Calculated properties

zinc blende SiGe, (110) surface, 5.9 Å film with H-terminated surfaces by DFT (PBE) => CBM depth below vacuum 3.20 eV
Ga₂Al₂P₃As (Amm2) by PET-MAD-S 1.6+D3(BJ) (machine-learned potential) => average volume per atom 20.7 Å³ per atom
AuCu3-type ScIn3 (Pm-3m), (111) surface, 7.7 Å film by WC => work function Φ 3.86 eV
Nb₃Se₂S₄ (P1) by DFT (PBE) => D(E) averaged from about 0.2 eV below to about 0.2 eV above E_F 0.849 states/eV per atom
Al₄GaP₄As (R3m), (11-20) surface, 7.8 Å thick layer by HSE06 hybrid DFT => CBM depth below vacuum 4.02 eV
MgCdZn3Se5 (Imm2), (100) surface, 4.1 Å film by r2SCAN meta-GGA => valence band maximum below the vacuum level 5.99 eV
SnMg₂SiN₄ (I-4) by r²SCAN+D3(BJ) => theoretical E_gap 2.62 eV
C54 TiSi2 (Fddd), (100) surface, 4.8 Å film by PET-OMAD-S (machine-learned potential) => surface energy 2.21 J/m2
MgAl4 (R-3m), (10-11) surface, 7.6 Å film by DFT (PBE) => surface energy 0.82 J/m2
Mo₃NbSe₈ (Pmm2), neutral selenium vacancy (V_{Se}) (site 3 of 4), supercell size: 24 atoms, reference: pure elements by r²SCAN+D3(BJ) => formation energy 3.41 eV
LiAlBr4 (Cmmm), neutral Al vacancy, 48-atom cell, from the pure elements by DFT (PBEsol) => formation energy 6.53 eV
ZnCd₂MgS₄ (Pm) by DFT (PBE) (remark: doubtful: it includes the strain energy of another functional's geometry) => formation enthalpy -0.85 eV per atom
Sn₃SiGe₂C₆ (Cm), (010) surface, 10.2 Å thick layer by DFT (PBE) => average distance from each atom to its closest neighbor 1.975 angstrom, film thickness (nucleus to nucleus) 9.042 angstrom, minimum nearest-neighbour distance 1.859 angstrom
Al₂GaScP₄ (P4/mmm) by r2SCAN meta-GGA => average volume per atom 17.0 Å³ per atom
4Hc-TaSe2 (P63mc), Cl substituting for Se (site 2 of 4), 1 in 24 by PBE+D3(BJ) => substitutional energy -0.75 eV
ZnCdMgO₃ (Cm), substitutional nickel impurity at the zinc site (Ni_{Zn}), substitution level 1/6 by DFT (PBEsol) => substitutional energy 2.41 eV
CdSnSSe (R3m) by HSE06@PBE (remark: doubtful: the step to a band edge, which was taken from another method's bands, may not hold here) => theoretical E_gap 0.57 eV
Hf3ZrS5Se3 (Cm), neutral Se-on-S antisite (site 2 of 5), 24-atom cell, from the pure elements by PBE+D3(BJ) => formation energy 0.55 eV
ScAl3O6 (R3), F substituting for O (site 1 of 2), 1 in 24 by DFT (PBEsol) => total spin magnetic moment of the cell 0.926 μ_B, max. atomic spin moment m_s 0.169 μ_B
In2AlSb2As (P3m1), (11-20) surface, 6.6 Å film by DFT (PBEsol) => valence band maximum below the vacuum level 4.87 eV
α-alane (AlH₃), (11-20) surface, 11.2 Å thick layer by PET-OMAD-S+D3(BJ) (machine-learned potential) => surface energy 0.95 J/m2
PbSnSSe (R3m), (11-20) surface, 8.4 Å film by revTPSS => CBM depth below vacuum 3.46 eV
Al₂GaInO₆ (Cm), neutral aluminum vacancy (V_{Al}) (6-fold site), 30-atom host supercell by DFT (PBEsol) => theoretical width of the largest electronic gap close to E_F 2.551 eV, theoretical highest occupied to lowest unoccupied eigenvalue gap 0.000 eV
Ga₃ScC₃ (P-6m2), (11-20) surface, 6.9 Å thick layer by r²SCAN+D3(BJ) => valence band maximum below the vacuum level 3.82 eV